Simulation summary

cubic GeTe (100)/PbBrF (001) heterojunction by r2SCAN+rVV10 with HSE06 band edges -> band offset VBM(film) − VBM(substrate) 3.07 eV, band offset CBM(film) − CBM(substrate) 0.0875 eV
Na2S (111)/SrIn2P2 (0001) heterojunction by r2SCAN+rVV10 with HSE06 band edges -> band offset VBM(film) − VBM(substrate) -2.98 eV, band offset CBM(film) − CBM(substrate) -0.397 eV
orthorhombic BaTiO3 (010)/cubic HfO2 (110) heterojunction by r2SCAN+rVV10 with HSE06 band edges -> band offset VBM(film) − VBM(substrate) -0.422 eV, band offset CBM(film) − CBM(substrate) -2.34 eV
SrTiO3 (110)/PdS (101) heterojunction, coincidence cell 2 by r2SCAN+rVV10 with HSE06 band edges -> band offset VBM(film) − VBM(substrate) -2.09 eV, band offset CBM(film) − CBM(substrate) 0.364 eV
Pnma PrScO3(101) on Cmcm AgCuS(010) by r2SCAN+rVV10 with HSE06 band edges (remark: 4f levels left out) -> band offset VBM(film) − VBM(substrate) -2.37 eV, band offset CBM(film) − CBM(substrate) 2.56 eV
Pm-3m TlCl(110) on R-3c Al2O3(01-12) by r2SCAN+rVV10 with HSE06 band edges -> band offset VBM(film) − VBM(substrate) 1.72 eV, band offset CBM(film) − CBM(substrate) -4.21 eV
BiTaO4 (100)/MgSiN2 (120) heterojunction, coincidence cell 2 by r2SCAN+rVV10 with HSE06 band edges -> band offset VBM(film) − VBM(substrate) -0.611 eV, band offset CBM(film) − CBM(substrate) -1.99 eV
SnTe (110)/cubic ZnS (110) heterojunction by r2SCAN+rVV10 with HSE06 band edges -> band offset VBM(film) − VBM(substrate) 2.03 eV, band offset CBM(film) − CBM(substrate) -1.12 eV
F-43m ZnSe(110) on P21/c TlAsS2(001) by r2SCAN+rVV10 with HSE06 band edges -> band offset VBM(film) − VBM(substrate) -0.232 eV, band offset CBM(film) − CBM(substrate) -0.0460 eV
SnS (100)/BaH2 (001) heterojunction, coincidence cell 2 by r2SCAN+rVV10 with HSE06 band edges -> band offset VBM(film) − VBM(substrate) 1.27 eV, band offset CBM(film) − CBM(substrate) -1.38 eV
TlF3 (010)/NdBO3 (011) heterojunction by r2SCAN+rVV10 with HSE06 band edges (remark: 4f levels left out) -> band offset VBM(film) − VBM(substrate) -2.84 eV, band offset CBM(film) − CBM(substrate) -6.02 eV
Fm-3m RaF2(110) on Fm-3m BaSe(100) by r2SCAN+rVV10 with HSE06 band edges -> band offset VBM(film) − VBM(substrate) -3.46 eV, band offset CBM(film) − CBM(substrate) 1.67 eV
Th3N4 (0001)/B4C (010) heterojunction by r2SCAN+rVV10 with HSE06 band edges -> band offset VBM(film) − VBM(substrate) 0.0269 eV, band offset CBM(film) − CBM(substrate) -1.52 eV
P (010)/Ca4As2O (001) heterojunction by r2SCAN+rVV10 with HSE06 band edges -> band offset VBM(film) − VBM(substrate) 0.161 eV, band offset CBM(film) − CBM(substrate) -1.31 eV
Si2CN4 (100)/CaO (100) heterojunction by r2SCAN+rVV10 with HSE06 band edges -> band offset VBM(film) − VBM(substrate) 0.968 eV, band offset CBM(film) − CBM(substrate) 1.42 eV
Mg2NF (001)/ZnSe2 (100) heterojunction by r2SCAN+rVV10 with HSE06 band edges -> band offset VBM(film) − VBM(substrate) -0.164 eV, band offset CBM(film) − CBM(substrate) 1.86 eV